Task: estimate the TASK result for tin tantalum fluoride (Sn₂TaF₉) (P3̄m1, trigonal).
Answer: calculated excess of the least direct gap over the band gap in TASK 0.00 eV

Task: estimate the r2SCAN+rVV10, without spin-orbit coupling, averaged at 300 K, over all directions result for beryllium telluride (P6₃mc, hexagonal).
Answer: mean hole mass 0.62 mₑ

Q: What does r2SCAN+rVV10 give for CsY2Te3 (P-3m1)?
A: The formation energy is -1.63 eV/atom.

Q: What does r2SCAN+rVV10 give for silver cadmium sulfide (Ag₂Cd₇S₈) (I4̄m2, tetragonal)?
A: The volume is 24.6 Å³/atom.